single substitutional Sb impurity in the surface plane of W(100) by r2SCAN+rVV10 on rescaled rev-vdW-DF2 geometries (remark: the same calculation in rev-vdW-DF2 missed its lab check on pure metals) → substitution energy (Sb taken from gaseous SbH3 minus 3/2 H2, W returned to solid W) -3.48 eV, segregation energy (from the like site 4.6 Å deep, negative if this site is favored) -4.63 eV